Calculated properties

When the gas-phase reaction ZnCl(NEtMe) → ZnHCl + MeN=CHMe is calculated with PBE0-D3(BJ) (remark: not checked against measurements), the reaction enthalpy change, ΔH_rxn (298 K) is 82.9 kJ mol⁻¹ and the molar reaction entropy Δ_rS_m at 298 K and 1 bar is 146 J/(mol K).
We ran ωB97M(2)//PBE0-D3(BJ) on the gas-phase reaction Ga(NEt2)3 + NH3 → Ga(NH2)(NEt2)2 + HNEt2 (remark: not checked against measurements) and found that its reaction enthalpy change, ΔH_rxn (298 K) is -4.4 kJ mol⁻¹.
We ran PW6B95-D3(BJ)//ωB97X-D3(BJ) on the gas-phase ligand exchange Ir(acac)(CO)2 + SiH2Cl2 → IrCl(CO)2 + SiH2ClOC(CH3)(CHC(CH3)(O)) (acac: acetylacetonate) (remark: not checked against measurements) and found that its enthalpy change from reactants to products at 298 K is 94.6 kJ mol⁻¹.
When the gas-phase reaction AlMe2(OiPr) + H2O → AlMe(OH)(OiPr) + CH4 is calculated with PBE0-D3(BJ) (remark: not checked against measurements), the reaction enthalpy change, ΔH_rxn (298 K) is -131.5 kJ mol⁻¹ and the molar reaction entropy Δ_rS_m at 298 K and 1 bar is -25 J/(mol K).
When the gas-phase ligand-exchange reaction Nb(CH3O)5 + SiH2Cl2 → Nb(CH3O)4Cl + SiH2ClOCH3 is calculated with ωB97M-V//ωB97X-D3(BJ) (remark: not checked against measurements), the enthalpy change from reactants to products at 298 K is -49.5 kJ mol⁻¹, the free enthalpy of reaction Δ_rG at 100 °C and 1 bar is -51.1 kJ mol⁻¹, the free enthalpy of reaction Δ_rG at 200 °C and 1 bar is -51.4 kJ mol⁻¹, the free enthalpy of reaction Δ_rG at 300 °C and 1 bar is -51.8 kJ mol⁻¹ and the free enthalpy of reaction Δ_rG at 400 °C and 1 bar is -52.1 kJ mol⁻¹.
When the gas-phase reaction Cu(iPr-amd) → CuH + CH3CH(CH3)NC(CH3)NC(CH3)CH3 (iPr-amd: N,N'-diisopropylacetamidinate) is calculated with PBE0-D3(BJ) (remark: not checked against measurements), the molar enthalpy of reaction at 298 K is 134.1 kJ mol⁻¹ and the ΔrS at 298 K, 1 bar is 159 J/(mol K).
We ran CCSD(T)//ωB97X-D3(BJ) on the gas-phase reaction MoF6 + Si(NH2)4 → Mo(NH2)F5 + SiF(NH2)3 (second reactant: a molecular model of an amino group; surface modeled: silicon nitride) (remark: not checked against measurements) and found that its enthalpy change from reactants to products at 298 K is -83.3 kJ mol⁻¹.
When the gas-phase reaction WOBr4 + H2 → W(O)HBr3 + HBr is calculated with CCSD(T)//PBE0-D3(BJ) (remark: not checked against measurements), the reaction enthalpy change, ΔH_rxn (298 K) is 59.2 kJ mol⁻¹.
We ran CCSD(T)//ωB97X-D3(BJ) on the gas-phase proton-transfer reaction RhH(CO)4 + HI → RhI(CO)4 + H2 (remark: the same calculation in ωB97M-V missed its lab check on transition metals' reaction enthalpies) and found that its enthalpy change from reactants to products at 298 K is -41.3 kJ mol⁻¹.
When the gas-phase reaction Hf(CH3)2Cp2 + cyclo[OSiH2OSiH2OSiH2] → Hf(OSiH2OSiH2OSiH2CH3)(CH3)Cp2 (second reactant: a molecular model of a siloxane ring of three Si; surface modeled: silica) is calculated with ωB97M-V//ωB97X-D3(BJ) (remark: not checked against measurements), the enthalpy change from reactants to products at 298 K is -109.2 kJ mol⁻¹, the free enthalpy of reaction Δ_rG at 100 °C and 1 bar is -46.5 kJ mol⁻¹, the free enthalpy of reaction Δ_rG at 200 °C and 1 bar is -28.0 kJ mol⁻¹, the free enthalpy of reaction Δ_rG at 300 °C and 1 bar is -9.5 kJ mol⁻¹ and the free enthalpy of reaction Δ_rG at 400 °C and 1 bar is 9.2 kJ mol⁻¹.
When the gas-phase reaction La(NEtMe)3 → La(NHMe)(NEtMe)2 + C2H4 is calculated with r2SCAN-D4//PBE0-D3(BJ) (remark: not checked against measurements), the reaction enthalpy change, ΔH_rxn (298 K) is 91.2 kJ mol⁻¹.
We ran PBE0-D3(BJ)//ωB97X-D3(BJ) on the gas-phase proton-transfer reaction TaCl5 + H2O2 → Ta(OOH)Cl4 + HCl (remark: the same calculation in ωB97M-V missed its lab check on transition metals' reaction enthalpies) and found that its enthalpy change from reactants to products at 298 K is -12.4 kJ mol⁻¹.
We ran r2SCAN-D4//ωB97X-D3(BJ) on MoCl4 + SiH2Cl2 → Mo(SiHCl2)Cl3 + HCl (silylation, gas phase) (remark: not checked against measurements) and found that its enthalpy change from reactants to products at 298 K is 80.6 kJ mol⁻¹.
We ran CCSD(T)//PBE0-D3(BJ) on the gas-phase reaction TaCp(CO)4 → TaCp(CO)3 + CO (remark: not checked against measurements; a ground state's spin is unsure) and found that its molar enthalpy of reaction at 298 K is 201.6 kJ mol⁻¹.
When the gas-phase reaction SbH2(nPr) → SbH3 + propene is calculated with r2SCAN-D4//PBE0-D3(BJ) (remark: not checked against measurements), the reaction enthalpy change, ΔH_rxn (298 K) is 92.4 kJ mol⁻¹.
We ran r2SCAN+rVV10//PBE0-D3(BJ) on the gas-phase reaction CHCCHCCHCHO → CHCCCCHCHO + H (remark: not checked against measurements) and found that its molar enthalpy of reaction at 298 K is 303.3 kJ mol⁻¹.